DFT results

When BaY on an amorphous ZrO2 substrate is calculated with r2SCAN with HSE06 band edges (remark: a learned potential made the glass; doubtful), the hole barrier height is 4.42 eV. When Sb3Ta on amorphous HfO2 is calculated with r2SCAN with HSE06 band edges (remark: a learned potential made the glass; doubtful), the hole barrier height is 3.32 eV. We ran r2SCAN with HSE06 band edges on Pt3Ga on an amorphous HfSiO4 substrate (remark: a learned potential made the glass; doubtful) and found that its hole barrier height is 3.75 eV. We ran r2SCAN with hybrid band edges on an amorphous LaO1.09N0.27 gate dielectric on GaN (remark: a learned potential made the glass) and found that its valence-edge offset (hole barrier) is -0.727 eV. When an amorphous Si0.8Ge0.2O2 gate dielectric on GaN is calculated with r2SCAN with hybrid band edges (remark: a learned potential made the glass), the valence-edge offset (hole barrier) is 2.63 eV. We ran r2SCAN with hybrid band edges on amorphous Si0.6Nd0.4O1.1N0.47 on 4H-SiC (remark: a learned potential made the glass; 4f levels left out) and found that its valence-edge offset (hole barrier) is 0.777 eV. We ran r2SCAN with HSE06 band edges on BiTa on amorphous HfSiO4 (remark: a learned potential made the glass; doubtful) and found that its hole barrier height is 4.42 eV. We ran r2SCAN+rVV10 with HSE06 band edges on the Ti(11-20)–Bi2Te3 monolayer interface (remark: the sheet didn't stay whole; this method failed a lab check: a barrier's change between two contacts, against spectra) and found that its hole barrier height is 1.25 eV. We ran r2SCAN with hybrid band edges on an amorphous Nb2O5 gate dielectric on GaN (remark: a learned potential made the glass) and found that its valence-edge offset (hole barrier) is 1.39 eV. We ran r2SCAN with hybrid band edges on amorphous Si0.8La0.2O1.38N0.35 on 4H-SiC (remark: a learned potential made the glass) and found that its valence-edge offset (hole barrier) is 1.25 eV. We ran r2SCAN with HSE06 band edges on Pt3Si on an amorphous HfSiO4 substrate (remark: a learned potential made the glass; doubtful) and found that its hole barrier height is 3.63 eV. We ran r2SCAN with hybrid band edges on an amorphous SiO0.8N0.8 gate dielectric on 4H-SiC (remark: a learned potential made the glass) and found that its valence-edge offset (hole barrier) is 0.931 eV. We ran r2SCAN with HSE06 band edges on Pt3Tl on amorphous SiO2 (remark: a learned potential made the glass; doubtful) and found that its hole barrier height is 4.97 eV. We ran r2SCAN with HSE06 band edges on CoZr on amorphous SiO2 (remark: a learned potential made the glass; doubtful) and found that its hole barrier height is 5.81 eV. When Pt3Be on an amorphous SiO2 substrate is calculated with r2SCAN with HSE06 band edges (remark: a learned potential made the glass; doubtful), the hole barrier height is 4.24 eV. When an amorphous Al0.7Si0.3N1.1 gate dielectric on 4H-SiC is calculated with r2SCAN with hybrid band edges (remark: a learned potential made the glass), the valence-edge offset (hole barrier) is 0.185 eV. We ran r2SCAN with HSE06 band edges on AlTa on an amorphous SiO2 substrate (remark: a learned potential made the glass; doubtful) and found that its hole barrier height is 5.23 eV. We ran r2SCAN with HSE06 band edges on BaPt on an amorphous ZrO2 substrate (remark: a learned potential made the glass; doubtful) and found that its hole barrier height is 4.33 eV. When an amorphous AlSmO3 gate dielectric on GaN is calculated with r2SCAN with hybrid band edges (remark: a learned potential made the glass; 4f levels left out), the valence-edge offset (hole barrier) is 1.17 eV. We ran r2SCAN with HSE06 band edges on BePt on an amorphous Al2O3 substrate (remark: a learned potential made the glass; doubtful) and found that its hole barrier height is 3.94 eV. When an amorphous Al0.9Y0.1O1.5 gate dielectric on 4H-SiC is calculated with r2SCAN with hybrid band edges (remark: a learned potential made the glass), the valence-edge offset (hole barrier) is 2.98 eV. When an amorphous La2Si2O7 gate dielectric on 4H-SiC is calculated with r2SCAN with hybrid band edges (remark: a learned potential made the glass), the valence-edge offset (hole barrier) is 1.87 eV. We ran r2SCAN with HSE06 band edges on Ba3Ir on an amorphous HfO2 substrate (remark: a learned potential made the glass; doubtful) and found that its hole barrier height is 4.66 eV. We ran r2SCAN with hybrid band edges on an amorphous B2Hf2O7 gate dielectric on GaN (remark: a learned potential made the glass) and found that its valence-edge offset (hole barrier) is 1.37 eV. We ran r2SCAN with HSE06 band edges on Re on amorphous ZrO2 (remark: a learned potential made the glass; doubtful) and found that its hole barrier height is 3.61 eV. When the WN(0001)/BiF3(100) interface is calculated with r2SCAN+rVV10 with HSE06 band edges (remark: this method failed a lab check: a barrier's change between two metals on one substrate), the hole barrier height is 4.15 eV. When P63/mmc Ru(10-10) on I4mm Pb2ZrTiO6(110) [perovskite (100)] is calculated with r2SCAN+rVV10 with HSE06 band edges (remark: this method failed a lab check: a barrier's change between two metals on one substrate), the hole barrier height is 1.97 eV. When Pd3Al on an amorphous HfO2 substrate is calculated with r2SCAN with HSE06 band edges (remark: a learned potential made the glass; doubtful), the hole barrier height is 3.47 eV. When Re on an amorphous HfO2 substrate is calculated with r2SCAN with HSE06 band edges (remark: a learned potential made the glass; doubtful), the hole barrier height is 3.72 eV. We ran r2SCAN with HSE06 band edges on OsRh on an amorphous HfSiO4 substrate (remark: a learned potential made the glass; doubtful) and found that its hole barrier height is 3.91 eV. When CuSn on an amorphous HfO2 substrate is calculated with r2SCAN with HSE06 band edges (remark: a learned potential made the glass; doubtful), the hole barrier height is 3.56 eV. When an amorphous Si0.6Al0.4N1.2 gate dielectric on 4H-SiC is calculated with r2SCAN with hybrid band edges (remark: a learned potential made the glass), the valence-edge offset (hole barrier) is 0.339 eV.